formula & symmetry & functional & result \\
\hline
Y2SnTe & R-3m & r2SCAN+rVV10 & Y 4d partial density of states at the Fermi level per eV per Y atom 0.20; Sn 5s partial density of states at the Fermi level per eV per Sn atom 0.001; Sn 5p partial density of states at the Fermi level per eV per Sn atom 0.17; Te 5s partial density of states at the Fermi level per eV per Te atom 0.001; Te 5p partial density of states at the Fermi level per eV per Te atom 0.053 \\
LiVHP3O10 & P2/c & r2SCAN+U & minimum hydrogen–oxygen bond distance d$_{min}$ 1.21 Å; minimum phosphorus–oxygen bond distance d$_{min}$ 1.50 Å; minimum vanadium–oxygen bond distance d$_{min}$ 1.97 Å; minimum lithium–oxygen bond distance d$_{min}$ 2.08 Å \\